{"formula": "gas-phase dissociative ionization e⁻ + ScEt2(OH) → ScEt(OH)⁺ + C2H5 + 2 e⁻", "xc": "CCSD(T)//ωB97X-D3(BJ)", "remark": "not checked against measurements", "thermochemical onset at 0 K [eV]": 8.58}
{"formula": "gas-phase dissociative electron attachment e⁻ + Sc(NH2)(OiPr)2 → Sc(NH2)(OiPr) + OiPr⁻", "xc": "ωB97M-V//ωB97X-D3(BJ)", "remark": "not checked against measurements", "thermochemical onset at 0 K [eV]": 3.35}